First-principles data

Q: What does PET-OMAD-S (machine-learned potential) give for Ti<sub>2</sub>Pt<sub>2</sub>AlAs (space group #31)?
A: The minimum optical phonon frequency ω<sub>min</sub> at the Γ point (imaginary modes negative) is 63.29 cm⁻¹.

Task: estimate the DFT-PBEsol result for a (0 1 0) slab of W<sub>2</sub>Mo (space group #69) (11.1 Å film).
Answer: density of states N(E) averaged over approximately E<sub>F</sub> ± 0.2 eV 0.715 states/eV per atom